Calculated properties

compound  space group  system  functional  remark  result
4H-silicon carbide  P63mc, No. 186  interstitial O neighboring an As atom occupying a Si lattice site, 4H polytype, charge 0, spin 1/2, on the quasi-cubic site of Si, about C1 symmetry, nucleus: C with 4 Si at 1.89 Å, 3.51 Å from the atom with the most spin  HSE06  this charge is never the stable one; probably depends on the cell's size  isotropic ¹³C hyperfine coupling constant 33.4 MHz; ¹³C anisotropic hyperfine parameter b (A∥ = a + 2b) -0.05 MHz; local spin population from Voronoi analysis 0.006 electrons; s-orbital spin population in the atom's PAW sphere 0.004 electrons
C (carbon)  Fd-3m, No. 227  interstitial H neighboring a monovacancy, charge -1, spin 1, about C3v symmetry, nucleus: C with 4 C at 1.50 to 1.55 Å, 1.5 Å from the atom with the most spin, mean of 6 alike  r²SCAN on HSE06 geometries  in a test radical the isotropic part was over 25% off the all-electron value  isotropic ¹³C hyperfine coupling constant -6.49 MHz; ¹³C anisotropic hyperfine parameter b (A∥ = a + 2b) 1.12 MHz